First-principles data

band alignment in DD-RSH-CAM (as a correction to r2SCAN+rVV10) gives the (010) surface plane of Ac₂GaN₃ in C2/c, No. 15 (against: GaN) (remark: about 1.3 eV more on a face of like energy) a barrier for holes from GaN by DD-RSH-CAM of -4.07 eV and a limiting barrier from GaN by DD-RSH-CAM of -4.07 eV.